Calculated properties

AsO2(C2O4)(OH)²⁻ ion in water solution, distorted tetrahedral, singlet, ligand bound by 1 carboxyl O; ligand, in any protonation state: oxalate | ωB97M-V/SMD//B3LYP-D4 with no outer waters | As partial atomic charge (IAO) 2.10 e | oxalate ligand IAO charge -1.54 e | hydroxide ligand IAO charge -0.43 e | ⟨q_IAO(O_oxo)⟩ -1.07 e | maximum hydrogen IAO charge 0.425 e
[As(C2O4)(OH)2]- in aqueous media, seesaw, singlet, ligand bound by 2 carboxyl O; ligand, in any protonation state: oxalate | ωB97M-V/SMD//B3LYP-D4 with no outer waters | As partial atomic charge (IAO) 1.39 e | oxalate ligand IAO charge -1.49 e | average IAO charge per hydroxide ligand -0.45 e | maximum hydrogen IAO charge 0.407 e